Calculated properties

G0W0@ωB97X-D3(BJ)//ωB97X-D3(BJ) predicts that gaseous PdCl2(tmeda) (name: dichloro(tetramethylethylenediamine)palladium) (remark: not checked against measurements) has a binding energy of occupied level 13 (counted from the highest, with levels of like energy grouped) of 14.9 eV, a binding energy of occupied level 14 (counted from the highest, with levels of like energy grouped) of 15.2 eV, a binding energy of occupied level 15 (counted from the highest, with levels of like energy grouped) of 16.1 eV, a binding energy of occupied level 16 (counted from the highest, with levels of like energy grouped) of 16.7 eV, a binding energy of occupied level 17 (counted from the highest, with levels of like energy grouped) of 17.2 eV and a binding energy of occupied level 18 (counted from the highest, with levels of like energy grouped) of 17.9 eV.
r2SCAN predicts that an O atom (bonded to 4 Zn at 1.89 to 2.05 Å) in amorphous In-Zn-O with In:Zn = 1:5 (quenched, defect-free, sample ID 5) (remark: such values missed their lab check; a learned potential made the glass) has a quadrupole coupling C_Q of ¹⁷O of -1.88 MHz and a field-gradient asymmetry η of 0.84.
rev-vdW-DF2//r2SCAN+rVV10 predicts that ZrCp(NMe2)3 adsorbed on fluorinated bixbyite Y2O3(111), with 3.1 bridging F per nm² (coverage 0.52 per nm², intact) (remark: not checked against measurements) has an adsorption energy (negative if bound) of -1.59 eV.
DD-r2SCAN + one-dimensional multiphonon theory with HSE06 coupling predicts that O on As's site next to a vacancy of As in zinc-blende GaAs (space group F-43m) (net spin 0 μB at charge 0 and 1 μB at charge -1) (remark: one charge is never the lowest (negative U); the same atoms are lower as another defect; from an extrapolated curve; other routes probably dominate; such values missed their lab check badly, and real capture can be far faster) has a direct multiphonon capture cross-section at 300 K (hole capture at charge -1) of 2.5e-22 cm².
r2SCAN+rVV10 gives a free-standing 4-cation-layer (0001) slab of hexagonal P-3m1 La<sub>2</sub>O<sub>3</sub> (3.9 × 3.9 × 6.1 Å cell setting, 2×2 lateral supercell, uptake of 5 HF per 53 Å² of each surface) (remark: not checked against measurements; the film left that phase as it relaxed, and what it became depends on the search; the phase may yet survive in DFT) a mean bond length of OH bound to 4 cations (inside the film) of 2.66 Å, a mean Bader charge of OH bound to 4 cations (inside the film) of -0.77 e, a mean bond length of OH bound to 5 cations (inside the film) of 2.71 Å and a mean Bader charge of OH bound to 5 cations (inside the film) of -0.78 e.
r2SCAN predicts that α-phase Ga<sub>2</sub>O<sub>3</sub> (space group R-3c) with 6.25% of the Ga atoms replaced by Nb (2.6×10²¹ cm⁻³) (neutral dopants in a periodic supercell, undoped r2SCAN lattice parameters) (remark: not checked against measurements) has a mean linear lattice strain if the cell were freed of 0.717 %, a lattice strain along c if the cell were freed of 0.732 %, a lattice strain perpendicular to c if the cell were freed of 0.710 %, a linear lattice strain per dopant density of 2.77 Å³ and a calculated change in the band gap from the dopants' lattice strain alone of -0.241 eV.
HSE06 on r2SCAN geometries gives an In atom (bonded to 5 O; 3.55 Å from the defect) at an O vacancy holding one H (charge -1; as H on metal; the missing O was bonded to 3 In; nearest metals In at 1.8 Å, In at 2.1 Å, In at 2.7 Å, In at 3.5 Å and In at 3.6 Å) in amorphous In-Zn oxide (In:Zn = 2:1) (remark: such values missed their lab check, which had only other elements; a learned potential made the glass; it may ionize in a larger cell; metals trap two of the electrons, and in HSE06 such forms are almost never as stable as charge +1) a quadrupole coupling C_Q of ¹¹⁵In of -171 MHz.
harmonic transition-state theory on r2SCAN+rVV10//rev-vdW-DF2 gives the reaction AlH2(Cp)* → AlH(Cp)* + H* on Al/Cu-terminated η2-CuAl(001) (axes b < c < a) (remark: the same calculation in rev-vdW-DF2 missed its lab check on barriers; no saddle was found on the path) a log10 of the forward rate constant in s⁻¹ (200 °C) of 9.1, a log10 of the forward rate constant in s⁻¹ (300 °C) of 10.0, a log10 of the forward rate constant in s⁻¹ (400 °C) of 10.6, a log10 of the backward rate constant in s⁻¹ (300 °C, per site at unit coverages) of 13.1 and a log10 of the reaction probability per collision from the gas (300 °C) of 0.0.
optB88-vdW//rev-vdW-DF2 predicts that the reaction Rh(acac)(cod)(g) + 1/2 CH3OH(g) → Rh(s) + cod(g) + Hacac(g) + 1/2 HCHO(g) (Hacac: acetylacetone (enol), acac: acetylacetonate, cod: 1,5-cyclooctadiene) (remark: this method missed its lab check, putting depositions too far uphill) has an electronic reaction energy of 0.57 eV, a reaction free energy with each gas at 1 bar (200 °C) of -0.45 eV, a reaction free energy with each gas at 1 bar (300 °C) of -0.65 eV and a reaction free energy with each gas at 1 bar (400 °C) of -0.84 eV.
HSE06-D3//r2SCAN+rVV10 predicts that SiH2(NHtBu)2 adsorbed on bare β-Si3N4(0001) (coverage 0.67 per nm², reacted: split into SiC8H19N2 (on N and Si), H (on Si) and 2 × H (on N), 1 Si-H and 2 N-H bonds opened) (remark: not checked against measurements; the surface is metastable, as it has a lower form; other products may be lower) has a reactive adsorption energy from the gas (negative if exothermic) of -7.37 eV.
TASK on r2SCAN+rVV10 geometries gives a shorted capacitor of tetragonal (P42/nmc) HfO2 (100) between RuAl(110) electrodes (8 cation planes thick, clamped to the polar phase's lattice, pseudocubic indices, fourfold axis in the plane along the polar phase's long axis, CsCl-type RuAl strained to fit the film, abrupt single-domain model) (remark: not checked against measurements; the film's middle turned polar) an out-of-plane electric field in the film (magnitude) of 1.1 MV/cm.
HSE06 on r2SCAN geometries gives an O atom (bonded to 2 Ga and 1 Zn; 3.84 Å from the defect) at an O vacancy (charge 0; the missing O was bonded to 1 Ga and 2 Zn; nearest metals Ga at 1.5 Å, Zn at 1.5 Å, Zn at 1.9 Å, Ga at 3.0 Å and Zn at 3.3 Å) in amorphous Ga-Zn-O with Ga:Zn = 1:2 (remark: such values missed their lab check; a learned potential made the glass) a quadrupole coupling C_Q of ¹⁷O of 4.71 MHz.
HISS + one-dimensional multiphonon theory with HSE06 coupling predicts that the Ti-Mg pair (Ti<sub>Hf</sub>–Mg<sub>Hf</sub>) in monoclinic hafnia (space group P2<sub>1</sub>/c) (overall spin moment 0 μB when the defect charge is 0, 1 μB when it is -1, metastable arrangement when it is -1) (remark: one charge is never the lowest (negative U); such values missed their lab check badly, and real capture can be far faster) has a direct multiphonon capture cross-section at 300 K (electron capture at charge 0) of 8.6e-19 cm².
PBE0-D3(BJ)//ωB97X-D3(BJ) gives a reaction intermediate of In(C<sub>2</sub>H<sub>5</sub>)<sub>2</sub>Cl + Zn(C<sub>2</sub>H<sub>5</sub>)<sub>2</sub> → In(C<sub>2</sub>H<sub>5</sub>)<sub>3</sub> + Zn(C<sub>2</sub>H<sub>5</sub>)Cl (ligand exchange, gas phase) (spin singlet, new bonds made and old ones not yet broken, off-path) (remark: not checked against measurements) an enthalpy at 298 K relative to the separated reactants of -58.0 kJ/mol.
PBEsol with a finer k-mesh on r2SCAN+rVV10 geometries predicts that a shorted metal-ferroelectric-metal structure of Pca2_1 Hf<sub>0.5</sub>Zr<sub>0.5</sub>O<sub>2</sub>(001) with Mo(110) as top and bottom electrodes (8 cation planes thick, ordered alloy, bcc Mo strained to fit the film, abrupt single-domain model, polarization counted from cubic fluorite, with W in place of all the outermost cations and 1 O added for each outermost cation at its top interface, at the bottom electrode) (remark: the same calculation in r2SCAN+rVV10 missed its lab check; includes any change in the interface's bonding) has a change in the electron barrier on polarization switching (pointing away from the electrode minus toward it) of 0.14 eV.
r2SCAN predicts that an Rh atom inserted into amorphous Ta<sub>3</sub>N<sub>5</sub> (lowest-energy site per supercell, averaged over supercells) (remark: not checked against measurements; a learned potential made the glass) has a transition level above valence band (+3/+1) of 0.96 eV.
r2SCAN+rVV10 on rescaled rev-vdW-DF2 geometries predicts that one Rh atom filling a single Nb vacancy 1.2 Å beneath the Si-terminated (10-12) facet of NbSi<sub>2</sub> (remark: the same calculation in rev-vdW-DF2 missed its lab check on pure metals) has a substitution energy (Rh taken from solid Rh, Nb returned to solid Nb) of 0.04 eV and a segregation energy (from the like site 4.1 Å deep, negative if this site is favored) of -0.95 eV.
one-shot HSE06 on r2SCAN+rVV10 orbitals and geometries gives a cubic GaN (100) slab model (rock salt, Fm-3m, 8 cation layers, no substrate) (2×2 supercell, 2 H<sub>2</sub>O adsorbed on each surface per 36 Å² cell) (remark: not checked against measurements; it may have no barrier to the lower form; sensitive to the arrangement of H; only metastable; the k-mesh can miss a band edge) an electron affinity (from the bulk band edge, mean of both faces) of 0.16 eV.
PBEsol predicts that the band of the O-H stretch of weakly hydrogen-bonded OH bonded to two Al (one mode per cell) at the reacting site before the step O-MoCl4* + H2O → O-MoCl3(OH)* + HCl (earlier: MoCl5 binds at O-H and loses Cl as HCl) on hydroxylated α-Al<sub>2</sub>O<sub>3</sub>(0001) surface with 15.3 bridging OH groups per nm² (simulation cell of 1.4 nm²) has a mean length of the stretching bonds of 0.977 Å.
HSE06+D3(BJ) gives a (V_O + 2F) defect near the interface of amorphous HfO<sub>2</sub> with a MoS<sub>2</sub> monolayer (1.1 Å from interface 1 on the amorphous HfO<sub>2</sub> side) (remark: one site in one model; the defect moves or rebonds away from this site; a lower structure may be missing; not checked against measurements) a binding energy (positive if bound) relative to 2 free F atoms (Fermi level at the VBM of monolayer MoS2) of 5.59 eV, a binding energy (positive if bound) relative to 2 free F atoms (Fermi level at mid-gap of monolayer MoS2) of 7.71 eV and a binding energy (positive if bound) relative to 2 free F atoms (Fermi level at the CBM of monolayer MoS2) of 9.83 eV.
r2SCAN on r2SCAN+rVV10 geometries gives one H2 molecule in a-Na<sub>2</sub>Si<sub>2</sub>O<sub>5</sub> (lowest-energy site in one cell, centered 2.83 Å from the nearest atom of the pristine glass, shortest contact H–O 2.53 Å) (remark: not checked against measurements; a learned potential made the glass) a solution energy (from the free gas, negative if bound) of -0.08 eV.
PBEsol gives C_1 on Al(100) (remark: not checked against measurements) an adsorption energy from the free atom (negative if bound) of -7.581 eV.
binary-encounter-Bethe (BEB) theory on Hartree-Fock orbitals with an ωB97M-V threshold gives gaseous Te(iPr)2 (name: diisopropyltellurium) (remark: this method missed its lab check) a peak total electron-impact ionization cross section of 21.6 Å².
r2SCAN gives a Ga atom (bonded to 5 O at 1.84 to 2.29 Å) (the higher in coupling of 2 such) in amorphous In-Ga-Zn oxide (In:Ga:Zn = 2:3:1) (defect-free, quenched sample 7) (remark: such values missed their lab check; a learned potential made the glass) a quadrupole coupling C_Q of ⁷¹Ga of 18.3 MHz and a field-gradient asymmetry η of 0.60.